crystal  symmetry  case  functional  result
C1 Nb2 Se2  C2/m, monoclinic  -  r2SCAN-L  DOS within ~0.4 eV of E_F 0.265 states/eV per atom
BaRh3Ge2  Imma  Ga substituting for Ge, 1 in 12  DFT (r2SCAN)  DOS within ~0.4 eV of E_F 0.401 states/eV per atom
Fe3 Si1  Fm-3m, cubic  Cu_Si center, with 12.5% copper  DFT (PBEsol)  DOS within ~0.4 eV of E_F 0.987 states/eV per atom; spin polarisation in the vicinity of the Fermi level 12.04 %; total spin moment per cell 39.78 μB; largest on-site spin moment 2.470 μB
Sc8TaSbS4  Amm2  -  rev-vdW-DF2  DOS within ~0.4 eV of E_F 0.787 states/eV per atom